{"compound": "Hg₂Ni₃TeO₈", "space_group": "P2/c", "method": "r2SCAN+U", "formation energy [eV atom⁻¹]": -1.01}
{"compound": "BeGaBSe₄", "space_group": "I-4", "method": "DD-RSH-CAM with spin-orbit coupling", "calculated smallest vertical gap relative to the band gap E_g, both from DD-RSH-CAM [eV]": 0.05}